Compound	System	Functional	Magnetic moment [μB/atom]
VTeSe	atomically thin sheet, bilayer, 180° twist, Se above a hollow site	PBE	0.29